| Compound | Space group | System | Theory | γ$_{surf}$ [J m⁻²] |
|---|---|---|---|---|
| monoclinic CuIrS$_2$(100) surface | C2/m, No. 12 | thickness t = 11.7 Å | DFT (r2SCAN) | 0.92 |